Calculated properties

| Crystal | Symmetry | Case | Theory | Remark | Mean distance from S to 3 Zn neighbours (for the defect's S) [Å] |
|---|---|---|---|---|---|
| wurtzite zinc monoxide | P63mc | pair made of a substitutional sulfur impurity at the oxygen site and a substitutional tin impurity at the zinc site (S_O–Sn_Zn), charge state +2, C_3v symmetry | HSE06 at r2SCAN's lattice | further local modes may be missing | 2.294 |